DFT results

Within rev-vdW-DF2, CH3O adsorbed on Ru(0001) with a precoverage of 5.9 CH3 nm⁻² (slab cell with a surface area of 1.02 nm²) is found to have a smallest bond length between O of the adsorbate and Ru of the surface of 2.13 Å, an intramolecular C–H bond length of the adsorbed species of 1.10 Å and an intramolecular C–O bond length of the adsorbed species of 1.42 Å.